DFT results

TM run on orthorhombic WAu₅ZnPd (space group Fmm2) (remark: doubtful: it includes the strain energy of another functional's geometry) finished: alloy formation enthalpy from the Fmmm parent compounds WAu₅Pd₂ and WAu₅Zn₂ = -22.80 meV atom⁻¹